Computed values

Within r2SCAN+rVV10, neodymium oxyfluoride (NdOF) (space group P6̄2m) is found to have a density of 7.34 g/cm³ and an energy above competing phases of 134 meV/atom. In experiments on NdOF (phase not stated), the density is 6.69 g/cm³. Within r2SCAN+U, CuNb2O6 (space group Pbcn) (remark: the magnetic order is undecided) is found to have a net moment of 0.11 μB/atom. TlInGaI3 (space group P21/m) (gap: HSE06, wavelength: 589, thickness: 500) was studied in r2SCAN with independent particles and HSE06's gap, where its spread of the onset of absorption between polarisations equals 0.32 eV, its absorption coefficient at 589 nm equals 0.00 per μm, its limiting solar efficiency of a film 500 nm thick equals 15.7 % and its electronic permittivity by independent particles equals 7.69. Within DFT-r2SCAN, the (101̄1) surface plane of Re₆IrB₃ (space group P6₃mc) is found to have a surface energy of 3.39 J/m2. Na₂TlW₂Mo₂O₁₂ (space group P4₂/nnm) (wavelength: 555, thickness: 200) was studied in PBEsol, from the optical spectrum, where its plasma energy of the free electrons equals 4.79 eV. Within Boltzmann equation in PET-MAD, on a structure that the potential relaxed and DFT didn't, KAcO₂ (space group P2₁/c) (temperature: 300) is found to have a mean lattice thermal conductivity at 300 K by the Boltzmann equation in a learned potential of 2.37 W/(m K), a lattice thermal conductivity in its best direction at 300 K by the Boltzmann equation in a learned potential of 2.93 W/(m K), a lattice thermal conductivity in its worst direction at 300 K by the Boltzmann equation in a learned potential of 1.76 W/(m K), a ratio of the best direction's lattice thermal conductivity to the worst's at 300 K by the Boltzmann equation in a learned potential of 1.66, a mean lattice thermal conductivity with one isotope of each element at 300 K by the Boltzmann equation in a learned potential of 2.37 W/(m K) and a mean width of the phonons, as a share of their frequency, at 300 K by the Boltzmann equation in a learned potential of 3.40 %. Within DFT-HSE06, MgGa₂SiP₄ (space group I4̄2m) is found to have a calculated least direct gap of 2.18 eV and a calculated band gap with spin-orbit coupling of 2.17 eV. ZrTa₂O₇ (space group C2) was studied in DFT-r2SCAN, where its volume equals 14.0 Å³/atom.